Simulation summary

rhombohedral Ga$_{3}$Mn$_{5}$SnTi (R3m, #160)
functional: r²SCAN+rVV10
density ρ: 7.17 g/cc
cohesion energy: 3.68 eV atom⁻¹
total density of states (TDOS) at E$_{F}$: 0.39 per eV per atom

NiReO3 (P-31c)
functional: r²SCAN+U
density ρ: 9.74 g/cc
decomposition energy (negative if stable): 138 meV/atom

orthorhombic NiSiW (Cmcm, #63), NM calculation
functional: r²SCAN
density ρ: 12.36 g/cc
cohesion energy: 6.18 eV atom⁻¹
total density of states (TDOS) at E$_{F}$: 0.42 per eV per atom

Gd2CI (R-3m)
functional: r²SCAN
density ρ: 7.92 g/cc
decomposition energy (negative if stable): 15 meV/atom
cohesion energy: 5.12 eV atom⁻¹
total density of states (TDOS) at E$_{F}$: 0.24 per eV per atom

orthorhombic CeIr$_{3}$Si$_{2}$ (Imma, #74)
functional: r²SCAN
density ρ: 13.09 g/cc
cohesion energy: 6.80 eV atom⁻¹

Cu3Si2S6 (P1), no spin
functional: PBE
density ρ: 3.50 g/cc
cohesion energy: 3.90 eV atom⁻¹
total density of states (TDOS) at E$_{F}$: 0.71 per eV per atom

orthorhombic Al$_{2}$CrF$_{8}$Hg (Cmmm, #65)
functional: r²SCAN+U
density ρ: 4.23 g/cc
decomposition energy (negative if stable): 65 meV/atom

TiNiGe (P63/mmc)
functional: r²SCAN
density ρ: 7.28 g/cc
cohesion energy: 5.01 eV atom⁻¹
total density of states (TDOS) at E$_{F}$: 0.47 per eV per atom
experiment: TiNiGe (NiTiSi type, Pnma): density 7.11 g/cm³ (293 K, X-ray density, X-ray diffraction)

tetragonal BGaNa$_{2}$O$_{4}$ (I$\bar{4}$, #82)
functional: r²SCAN
density ρ: 3.74 g/cc
decomposition energy (negative if stable): 48 meV/atom
cohesion energy: 5.02 eV atom⁻¹

monoclinic CN$_{2}$Zn (Cm, #8)
functional: r²SCAN+D4
density ρ: 3.61 g/cc

Ba2ThMoO6 (I4/m)
functional: r²SCAN
density ρ: 7.31 g/cc
decomposition energy (negative if stable): 73 meV/atom
cohesion energy: 6.34 eV atom⁻¹

KSn (C2/c)
functional: r²SCAN
density ρ: 3.29 g/cc
decomposition energy (negative if stable): -148 meV/atom
cohesion energy: 2.43 eV atom⁻¹

cubic CsSb$_{12}$Ti$_{4}$ (Im$\bar{3}$, #204)
functional: r²SCAN
density ρ: 6.10 g/cc
decomposition energy (negative if stable): 181 meV/atom
cohesion energy: 3.13 eV atom⁻¹
total density of states (TDOS) at E$_{F}$: 0.50 per eV per atom

CsTlCd2Cl6 (P21/m), no spin
functional: r²SCAN
density ρ: 4.35 g/cc
cohesion energy: 2.81 eV atom⁻¹

hexagonal KLa$_{2}$Sn$_{3}$Zn$_{3}$ (P$\bar{6}$m2, #187)
functional: r²SCAN
density ρ: 5.66 g/cc
decomposition energy (negative if stable): 45 meV/atom
cohesion energy: 3.11 eV atom⁻¹
total density of states (TDOS) at E$_{F}$: 0.54 per eV per atom

tetragonal HORb (P4mm, #99)
functional: r²SCAN+rVV10
density ρ: 3.85 g/cc
decomposition energy (negative if stable): 46 meV/atom
cohesion energy: 3.41 eV atom⁻¹
experiment: HORb (P21/m): density 3.203 g/cm³ (284 K)